Simulation summary

We ran RPBE on rescaled rev-vdW-DF2 geometries on a layer of atomic F on the Ni/Si-terminated NiSi(111) surface (axes b < a < c, 10.4 F atoms/nm²) (remark: the same calculation in rev-vdW-DF2 missed its lab check on pure metals; metastable, as a structure with a displaced host atom lies lower) and found that its mean adsorption energy per F atom (F taken from gaseous HF minus ½ H2, negative if exothermic) is -0.97 eV.
We ran rev-vdW-DF2 on a layer of atomic F on the Si-terminated IrSi(011) surface (axes b < a < c, 10.2 F atoms/nm²) (remark: this method missed its lab check on pure metals; metastable, as a structure with another adatom moved lies lower) and found that its mean adsorption energy per F atom (F taken from gaseous HF minus ½ H2, negative if exothermic) is -0.91 eV.
When a layer of atomic F on the Si-terminated tetragonal MoSi2(112) surface (F at a coverage of 4.8 × 10¹⁸ atoms m⁻²) is calculated with BEEF-vdW on rescaled rev-vdW-DF2 geometries (remark: the same calculation in rev-vdW-DF2 missed its lab check on pure metals), the mean adsorption energy per F atom (F taken from gaseous HF minus ½ H2, negative if exothermic) is -1.59 eV.
When a layer of atomic F on the Al/Ni-terminated NiAl(110) surface (F at a coverage of 10.0 × 10¹⁸ atoms m⁻²) is calculated with r2SCAN+rVV10 on rescaled rev-vdW-DF2 geometries (remark: the same calculation in rev-vdW-DF2 missed its lab check on pure metals; metastable, as a structure with a displaced host atom lies lower), the mean adsorption energy per F atom (F taken from gaseous HF minus ½ H2, negative if exothermic) is -1.18 eV.
We ran r2SCAN+rVV10 on rescaled rev-vdW-DF2 geometries on a layer of atomic F on the Si-terminated C54-TiSi2(111) surface (axes a < b < c, 10.3 F atoms/nm²) (remark: the same calculation in rev-vdW-DF2 missed its lab check on pure metals; the clean surface is partly reconstructed; the layer reconstructs the surface, and other reconstructions may be lower) and found that its mean adsorption energy per F atom (F taken from gaseous HF minus ½ H2, negative if exothermic) is -1.46 eV.
When a layer of atomic F on the Rh(111) surface (F at a coverage of 10.6 × 10¹⁸ atoms m⁻²) is calculated with RPBE on rescaled rev-vdW-DF2 geometries (remark: the same calculation in rev-vdW-DF2 missed its lab check on pure metals), the mean adsorption energy per F atom (F taken from gaseous HF minus ½ H2, negative if exothermic) is 0.58 eV.
We ran BEEF-vdW on rescaled rev-vdW-DF2 geometries on a layer of atomic F on the Mo(110) surface (F at a coverage of 5.3 × 10¹⁸ atoms m⁻²) (remark: the same calculation in rev-vdW-DF2 missed its lab check on pure metals) and found that its mean adsorption energy per F atom (F taken from gaseous HF minus ½ H2, negative if exothermic) is -1.35 eV.